First-principles data

| Formula | Space group | Case | Functional | Remark | Result |
|---|---|---|---|---|---|
| Ca2Mg4Se3S3 | P2/c | 2 + 2 superlattice | PBEsol | doubtful | effective mass of electrons 0.44 mₑ |
| V2RuPt | Pmmm | 2 + 2 superlattice | r2SCAN | - | theoretical density 11.96 g/cc; avg. NN distance r_NN 2.618 Å; lattice parameter a 2.744 Å; b lattice parameter 3.681 Å; unit cell dimension c 10.94 Å; mean separation ⟨d⟩ between platinum and its 12 closest neighbors 2.723 Å |
| BaFeCoP2 | I-4m2 | - | MACE-MPA-0 (machine-learned potential) | - | modulus of rigidity (Hill average) 49.19 GPa; E_VRH 125.9 GPa; C11 185.5 GPa; C12 58.02 GPa; C13 71.30 GPa; C33 107.8 GPa |
| Ti2Sn | P63/mmc | - | r2SCAN-L | doubtful: it includes the strain energy of another functional's geometry | formation enthalpy -0.31 eV per atom |
| MnFeCoGa | Pmm2 | 2 + 2 superlattice | r2SCAN | doubtful: the cell may not be fully relaxed | formation enthalpy -0.13 eV per atom |
| Y3CdN | P4/mmm | - | r2SCAN | - | density of electronic states g(E) within roughly 0.4 eV on either side of the Fermi level 0.925 states/eV per atom |
| ordered Ta0.5Nb0.5RuCoAl | P-4m2 | periodic 1/1 multilayer | r2SCAN | - | density of electronic states g(E) within roughly 0.4 eV on either side of the Fermi level 0.363 states/eV per atom; electron spin polarization in an energy window around E_F 94.88 %; max. atomic spin moment m_s 1.196 μB |
| CsHTe | P21/m | - | PBEsol | - | mean atomic volume 37.4 Å³/atom |